First-principles data

At the LDA level, monoclinic Ge8 Os1 Rh15 (#6) shows a calculated energy band gap of 0.00 eV.

According to r²SCAN+rVV10, Pb26HgS27 (Fm-3m) has a calculated energy band gap of 0.54 eV.